Calculated properties

At the r2SCAN meta-GGA level, monoclinic (P21/c) HfO2 with Al on 3.12% of the cation sites and V on 3.12% of the cation sites (stress-free, one quasi-random Hf30AlVO64 cell) (remark: not checked against measurements) shows a short lattice constant of the pseudocubic cell of 5.101 Å, an intermediate pseudocubic lattice parameter of 5.132 Å and a length of the longest pseudocubic cell edge of 5.314 Å.
According to r2SCAN meta-GGA, wurtzite AlN with Sc on 33.3% of the cation sites (stress-free, one quasi-random Al32Sc16N48 cell) has an a lattice parameter of 3.264 Å and a unit-cell parameter c of 5.015 Å.
According to rev-vdW-DF2, an ordered monolayer of the phosphonic acid C8H19O3P (R-PO(OH)2 → RPO3* + H2, R = octyl) on Cu(100) (clean surface) (2-molecule cell, 5.26 molecules/nm²) (remark: this kind of calculation missed its lab check; such changes were mostly too negative) has a work function shift relative to the uncoated surface of 0.32 eV.
At the ωB97M-V//ωB97X-D3(BJ) level, the post-reaction complex for the gas-phase ligand metathesis NbBr5 + Zn(C2H5)2 → Nb(C2H5)Br4 + Zn(C2H5)Br (spin-zero state) (remark: not checked against measurements) shows a H_rel (298 K, separated reactants as zero) of -129.0 kJ/mol.
According to PBEsol on rescaled r²SCAN geometries, a substrate-free layer, 1.9 nm thick, parallel to the (111) plane of Ag (Fm-3m, No. 225) ([1-21] transport, 8 ML slab, 300 K) (remark: not checked against measurements) has a G_ball/W of 20.9 G₀/nm, a ballistic conductance normalised to cross-sectional area of 0.866 ×10¹⁵ S/m², a specific ballistic conductance (G/A) divided by its bulk value of 0.978 and a CRTA conductivity divided by the bulk value at identical τ of 0.947.
According to DD-PBE0 on HSE06 geometries, V_O-H_i in Si2N2O (Cmc21, No. 36) (charge -2, spin 1/2, about C1 symmetry, nucleus: O with 2 Si at 1.62 to 1.64 Å, 3.73 Å from the atom with the most spin) has a ¹⁷O A_iso of -7.25 MHz, a ¹⁷O dipolar hyperfine coupling T (A∥ = a_iso + 2T) of -2.18 MHz, a CQ(¹⁷O) of -5.01 MHz and an atomic spin population (Voronoi partitioning) of 0.026 electrons.
At the PBEsol ΔSCF on r²SCAN+rVV10 geometries level, a C atom (in C6H20InN3; bonded to 3 H and N; 1.2 Å above the adsorbate-free surface's top heavy atom) of reacted In(NMe2)3 (turned into C6H20InN3 (with H2 from the slab, on O)) on (101)-oriented α-cristobalite SiO2 with a single-silanol surface concentration of 4.9 × 10¹⁴ cm⁻² (at a coverage of 0.61/nm²) (remark: not checked against measurements; other products may be lower) shows a core-level C 1s binding-energy shift (relative to C bonded to 3 H and N in gaseous In(NMe2)3) of 0.07 eV.
At the rev-vdW-DF2 on r²SCAN+rVV10 geometries level, one Cu atom on free-standing monolayer 1T-ZrS2 with one S vacancy in the upper face (remark: the same calculation in r2SCAN+rVV10 missed its lab check) shows a binding energy at the global-minimum site with respect to the free atom, positive if bound of 2.97 eV, a relative energy of the permeation transition state (reference: isolated atom) of -1.63 eV, a most favourable site energy, adatom on the perfect sheet taken as zero of -0.11 eV and a transition-state energy for passing through the sheet, relative to an adatom on the pristine sheet of 1.22 eV.
At the B2GP-PLYP-D3(BJ)//ωB97X-D3(BJ) level, gas-phase SnH⁺ production via e⁻ + SnH(NH2) → SnH⁺ + NH2 + 2e⁻ (remark: not checked against measurements) shows a thermochemical onset at 0 K of 10.45 eV.
According to LAK, interstitial N in a stack of amorphous HfO2 between TaN(001) electrodes (2.1 Å from the electrode's outer plane at interface 1, 8.0×10¹³ per cm²) (remark: one site in one model; unstable Bader basins) has a number of electrons donated to the metal gate by the defect, Bader partitioning of -1.07 and a QTAIM atomic charge of N of -1.80 e.
According to HSE06 hybrid DFT, vanadium on W's site in free-standing monolayer 2H-WS2 (remark: depends on the cell's size; such values missed their lab check) has a (1+/0) level relative to the valence band maximum of -0.15 eV, a donor ionization energy (1+/0) of 2.51 eV and a CTL (+1/0) w.r.t. vacuum of -6.27 eV.
According to ωB97X-D3(BJ), the transition state of the gas-phase reaction HfCp2Cl2 + B(OH)(OSiH3)2 → Hf(OB(OSiH3)2)CpCl2 + CpH (singlet path; second reactant: a molecular model of boron's hydroxyl; surface modeled: silica) has an absolute frequency of the imaginary mode of 1225 cm^-1 and a Hirshfeld group charge Q of the atoms originating from the first reactant of 0.11 e.